PBE0-D3(BJ)/SMD//B3LYP-D4 run on H3O⁺-promoted acid hydrolysis of the Si-Cl bond of the halogen-etched Si model cluster Si(SiH3)3-Cl in water, 4 extra explicit H2O, [etchant] = 1 M, associative pathway (remark: this method missed its lab check; probably too high, as the hydronium must stay beside the bond) finished: ΔG‡ at 25 °C (maximum rise in G from the reactants or any prior minimum) = 51.7 kJ mol⁻¹, lg(k/s⁻¹) per bond from Eyring theory at 25 °C and c(etchant) = 1 mol/L = 3.7
LC-ωPBE-D3(BJ)/SMD//B3LYP-D4 run on Si–N bond cleavage in the silicon nitride cluster model Si(NHSiH3)(NH2)2-NH2 by F⁻ with NH4⁺ in aqueous solution, 3 more waters included explicitly, 1 mol dm⁻³ etchant with its components already associated, proceeds associatively, not by the lowest path found (remark: this method missed its lab check; ωB97M-V's Si-N barriers are far below those from measured etch rates) finished: ΔG‡ at 25 °C (maximum rise in G from the reactants or any prior minimum) = 42.9 kJ mol⁻¹